* TiPtS2Se2 in Pm, neutral Pt-on-Se antisite (next to 1 Pt and 2 Ti), 24-atom cell, from the pure elements: PET-MAD-S 1.6 (machine-learned potential) (remark: doubtful: it includes the strain energy of another functional's geometry) E_f 1.59 eV
* U2Pt2In in P42/mnm, (100) surface, 14.8 Å film: DFT-PBEsol (remark: doubtful) spin polarisation in the vicinity of the Fermi level 45.50 %